crystal, theory, relative energy E_rel (reference: P6222 structure) [meV per atom]
rutile tin dioxide, MACE-MPA-0 (machine-learned potential), -388.3